Yb2CdSe4 (Fd-3m) by DFT-HSE06 => calculated minimum vertical gap between the valence and conduction bands 1.49 eV
TbMoB4 (Pbam) by DFT-r2SCAN (remark: 4f levels left out) => calculated minimum vertical gap between the valence and conduction bands 0.41 eV